Computed values

r2SCAN+rVV10 predicts that the reaction O-H* + O-BF2* → (O)2BF* + HF (later ligand exchange; following O-H* + BF3 → O-BF2* + HF; the grafted B is bonded to one O and one OH of the surface) on amorphous SiO2 surface with 4.1 OH groups per square nanometer (1.45 nm² surface cell) (remark: one patch of a glass that a learned potential made) has a highest occupied level of the slab relative to the vacuum level after the reaction and removal of any gaseous product of -8.13 eV, an E_LUMO of the reacted slab vs. vacuum (any gas-phase product removed) of -1.77 eV and a difference in surface-normal dipole per cell, reacted surface without any gaseous product minus the step's starting surface (positive towards the vacuum) of 0.68 e Å.